Computed values

ThSe2 (thorium diselenide) (Pnma), (100) facet, outermost layer Se, subsurface Se / r2SCAN+rVV10 / surface energy 0.75 J/m²
CaPd5P2 (Immm), (011) facet, outermost layer half a layer of Ca, subsurface Pd / r2SCAN meta-GGA / surface energy 1.27 J/m²
TmCuGe (P63/mmc), (10-10) facet, outermost layer half a layer of Tm, subsurface CuGe / r2SCAN meta-GGA / surface energy 1.84 J/m²
Li13Sn5 (P-3m1), (0001) facet, outermost layer half a layer of Li, subsurface Li and Sn / r2SCAN meta-GGA / surface energy 0.55 J/m²